1. rhombohedral AlCuAg (R3m, no. 160): PBE a-axis length 2.864 angstrom, length of lattice vector c 19.27 angstrom, D<sub>calc</sub> 7.220 g/cc, average nearest-neighbor distance ⟨d<sub>NN</sub>⟩ 2.625 angstrom, minimum nearest-neighbour distance 2.552 angstrom
2. tetragonal ScYN<sub>2</sub>(110) slab (P4/mmm, no. 123), d<sub>slab</sub> = 16.5 Å: PBE average nearest-neighbor distance ⟨d<sub>NN</sub>⟩ 2.294 angstrom, film thickness (nucleus to nucleus) 14.30 angstrom, minimum nearest-neighbour distance 2.146 angstrom
3. monoclinic Pt<sub>4</sub>GeSi(100) slab (C2/m, no. 12), d<sub>slab</sub> = 10.0 Å: r²SCAN+SOC (remark: doubtful: it includes the strain energy of another functional's geometry) surface formation energy 1.28 J/m2
4. Pb2CSe2 (I-4m2), As substituting for C, 1 in 5: PBE+D3(BJ) DOS near E<sub>F</sub> (about ±0.4 eV) 0.279 states/eV per atom
5. orthorhombic NiSi (Pmmn, no. 59): r2SCAN DOS near E<sub>F</sub> (about ±0.2 eV) 0.259 states/eV per atom, avg. Fermi velocity v<sub>F</sub> 6.115 10⁵ m/s
6. trigonal InAlGaN<sub>3</sub>(11-20) slab (P3m1, no. 156), d<sub>slab</sub> = 9.1 Å: PBEsol WF 4.79 eV
7. Bi2Ti4O11 (C2/m), P substituting for O (site 2 of 6), 4.55% P: PBEsol a-axis length 14.95 angstrom, b lattice parameter 3.773 angstrom, length of lattice vector c 10.50 angstrom, avg. dopant–NN distance (2 neighbors) 2.405 angstrom, change in cell volume per atom 4.598 %
8. cubic LaB<sub>6</sub> (Pm-3m, no. 221): r²SCAN+D4 DOS near E<sub>F</sub> (about ±0.4 eV) 0.126 states/eV per atom